Calculated properties

| formula | symmetry | functional | remark | enthalpy of formation [eV/atom] |
|---|---|---|---|---|
| TiRe3S6Te2 | P3m1, #156 | rVV10 | - | -0.43 |
| PbCd2SeTe2 | P3m1, #156 | rVV10 | - | -0.38 |
| CrIr5 | P-62m | TM | - | -0.09 |
| Ta2MoWC3 | R3m, #160 | r2SCAN meta-GGA | - | -0.27 |
| BaScMg | Imma | AM05 | doubtful: it includes the strain energy of another functional's geometry | 0.16 |
| NaPtPS4 | I4/mcm, #140 | HSE06 hybrid DFT | - | -0.69 |
| ordered Cs2S0.5Se0.5 | P4/mmm, #123 | PET-OMat-S (machine-learned potential) | - | -1.05 |
| Cs3SO4F | P-43m | PBEsol+D4 | - | -2.15 |